- monoclinic SnTa2MoSe8 in P2/m, monoclinic: r2SCAN+rVV10 formation energy per atom -0.72 eV atom⁻¹
- C7H8O2S in P-1: rVV10 formation energy per atom -0.28 eV atom⁻¹
- tetragonal AlNi4La2Si3 in P-4m2, tetragonal: BEEF-vdW formation energy per atom -0.73 eV atom⁻¹
- orthorhombic Ni3Se in Cmcm, orthorhombic: DFT-PBEsol formation energy per atom 0.00 eV atom⁻¹
- tetragonal Cu4Ni3Rh in I4/mmm, tetragonal: DFT-r2SCAN (remark: doubtful) formation energy per atom 0.09 eV atom⁻¹
- monoclinic Sn2H4O2SSe in Pc, monoclinic: rVV10 formation energy per atom -0.25 eV atom⁻¹
- monoclinic Ge6Si5C3 in Cm, monoclinic: LAK (remark: doubtful: it includes the strain energy of another functional's geometry) formation energy per atom 0.38 eV atom⁻¹
- tetragonal BiAu2Pt2Ba2AsP2 in P4mm, tetragonal: MACE-MPA-0 (machine-learned potential) formation energy per atom -0.69 eV atom⁻¹
- trigonal W4Ta2C3N3 in P3m1, trigonal: TM formation energy per atom -0.45 eV atom⁻¹
- trigonal Sn2TiS4Se2 in P-3m1, trigonal: PET-OMat-S (machine-learned potential) (remark: doubtful: it includes the strain energy of another functional's geometry) formation energy per atom -0.61 eV atom⁻¹
- tetragonal Pt5ScAs in P4/mmm, tetragonal: PET-OMat-S (machine-learned potential) formation energy per atom -0.74 eV atom⁻¹
- orthorhombic IrAsS in Pmn2_1, orthorhombic: DFT-r2SCAN formation energy per atom -0.68 eV atom⁻¹
- InAl2GaSb3As in Pm: DFT-r2SCAN formation energy per atom -0.26 eV atom⁻¹
- triclinic Sn2NbTa3O12 in P1, triclinic: DFT-r2SCAN (remark: doubtful: it includes the strain energy of another functional's geometry) formation energy per atom -2.74 eV atom⁻¹
- Au8Cd3 in C2/m: DFT-HSE06 formation energy per atom -0.16 eV atom⁻¹
- triclinic AlCd2AgSe4 in P1, triclinic, P1 ordered phase, 58% dissimilar pairs: PET-OMat-S (machine-learned potential) formation energy per atom -0.59 eV atom⁻¹
- trigonal SrSbAsO6 in P312, trigonal: SevenNet-l3i5 (machine-learned potential) formation energy per atom -1.83 eV atom⁻¹
- tetragonal Al2Sc3N5 in I-4m2, tetragonal: r2SCAN+rVV10 formation energy per atom -1.76 eV atom⁻¹
- Co4AuSn5 in P4/mmm: MS-PBEl (remark: doubtful: it includes the strain energy of another functional's geometry) formation energy per atom 0.10 eV atom⁻¹
- trigonal Ga8Se5S3 in P3m1, trigonal: MACE-MPA-0+D3(BJ) (machine-learned potential) formation energy per atom -0.64 eV atom⁻¹
- orthorhombic Nb3SnPb2O9 in Cmmm, orthorhombic: DFT-PBEsol formation energy per atom -2.08 eV atom⁻¹
- orthorhombic Cr2Nb2HfN5 in Imm2, orthorhombic: DFT-HSE06 (remark: doubtful: it includes the strain energy of another functional's geometry) formation energy per atom -0.97 eV atom⁻¹
- rhombohedral Cd4PbS3Se2 in R3m, rhombohedral: PET-OMAD-S (machine-learned potential) formation energy per atom -0.53 eV atom⁻¹
- monoclinic Hg2Cs2Te3 in C2/m, monoclinic: DFT-r2SCAN formation energy per atom -0.69 eV atom⁻¹